First-principles data

Pt(100) (Fm-3m) contact on AgAlSe2(110) (I-42d) by r2SCAN+rVV10 with HSE06 band edges (remark: this method failed a lab check: a barrier's change between two metals on one substrate) → n-SBH 0.588 eV, p-SBH 1.72 eV
AuIn2(111)/ML SnSe contact by r2SCAN+rVV10 with HSE06 band edges (remark: this method failed a lab check: a barrier's change between two contacts, against spectra) → n-SBH 0.656 eV, p-SBH 0.889 eV
TaSi2(10-10) (P6422) contact on LaCuOS(102) (P4/nmm) by r2SCAN+rVV10 with HSE06 band edges (remark: this method failed a lab check: a barrier's change between two metals on one substrate) → n-SBH 1.86 eV, p-SBH 0.996 eV
IrSi(010) (Pnma) contact on BaPdS2(110) (Cmcm) by r2SCAN+rVV10 with HSE06 band edges (remark: this method failed a lab check: a barrier's change between two metals on one substrate) → n-SBH -0.0709 eV, p-SBH 1.27 eV
Re(10-11) (P63/mmc) contact on SeO2(100) (P42/mbc) by r2SCAN+rVV10 with HSE06 band edges (remark: this method failed a lab check: a barrier's change between two metals on one substrate) → n-SBH 1.98 eV, p-SBH 3.03 eV
Fm-3m YH2(111) on R-3c Ga2O3(0001) by r2SCAN+rVV10 with HSE06 band edges (remark: this method failed a lab check: a barrier's change between two metals on one substrate) → n-SBH -0.00413 eV, p-SBH 4.64 eV
Pd(110)/ML ZrSe3 contact by r2SCAN+rVV10 with HSE06 band edges (remark: the sheet didn't stay whole; this method failed a lab check: a barrier's change between two contacts, against spectra) → n-SBH 0.255 eV, p-SBH 0.969 eV
Fm-3m Cu(111) on P63mc MgTe(10-10) by r2SCAN+rVV10 with HSE06 band edges (remark: this method failed a lab check: a barrier's change between two metals on one substrate) → n-SBH 1.48 eV, p-SBH 1.64 eV